Stillinger-Weber (force field) gives Zn6Cd2SeTe7 (space group Pmm2) a polycrystalline shear wave velocity of 2.047 km/s and a Debye temperature from elastic constants of 222.4 K.
EAM (force field) gives Ni3AlAg2Cu9 (space group Cm) a polycrystalline shear wave velocity of 1.784 km/s and a Debye temperature from elastic constants of 255.7 K.
EAM (force field) gives Fe3CoPtNi5 (space group Pm) a polycrystalline shear wave velocity of 2.374 km/s and a Debye temperature from elastic constants of 353.8 K.
PET-OMat-S (machine-learned potential) predicts that ScVO3 (space group R3c) has a polycrystalline shear wave velocity of 3.925 km/s and a Debye temperature from elastic constants of 585.3 K.
GGA-PBEsol gives Ca2CdPAs (space group Cmc21) a polycrystalline shear wave velocity of 2.762 km/s and a Debye temperature from elastic constants of 316.5 K.
GGA-PBEsol gives CuFeSb (space group R3m) a polycrystalline shear wave velocity of 2.214 km/s and a Debye temperature from elastic constants of 294.9 K.
AM05 predicts that Zr2InAl (space group Pmmm) has a polycrystalline shear wave velocity of 2.830 km/s and a Debye temperature from elastic constants of 345.4 K.
PET-OMat-S (machine-learned potential) predicts that Ba3Hf3AsP5 (space group Cm) has a polycrystalline shear wave velocity of 2.599 km/s and a Debye temperature from elastic constants of 293.2 K.
MACE-MPA-0 (machine-learned potential) predicts that Sr4SnSiO8 (space group F222) has a polycrystalline shear wave velocity of 2.637 km/s and a Debye temperature from elastic constants of 342.3 K.
MACE-MPA-0 (machine-learned potential) predicts that La2In2Zn2TeSe5 (space group Pm) has a polycrystalline shear wave velocity of 1.573 km/s and a Debye temperature from elastic constants of 163.0 K.
vdW-DF2 gives TiTaW2 (space group Imm2) a polycrystalline shear wave velocity of 2.170 km/s and a Debye temperature from elastic constants of 279.0 K.
MACE-MPA-0 (machine-learned potential) predicts that In4TaNb3O16 (space group C2) has a polycrystalline shear wave velocity of 3.030 km/s and a Debye temperature from elastic constants of 434.0 K.